Simulation summary

According to MACE-MPA-0 (machine-learned potential), Cu3In2YO6 (C2/m) has an average volume per atom of 15 Å^3/atom. At the PBE level, zinc blende Si0.5Ge0.5 shows an average volume per atom of 22 Å^3/atom.